Formula & Symmetry & Case & Method & Remark & Result \\
\hline
BiSb$_{3}$Te$_{6}$ & - & Br-for-Te substitution (site 1 of 6) in a sheet, 1-in-12 replacement & GGA-PBEsol & doubtful & work function 4.45 eV \\
ordered Ge$_{0.25}$Si$_{0.75}$ & Pmn2$_{1}$, no. 31 & (100) face, 3.9 Å thick hydrogen-passivated film & SCAN & - & electron affinity 2.57 eV \\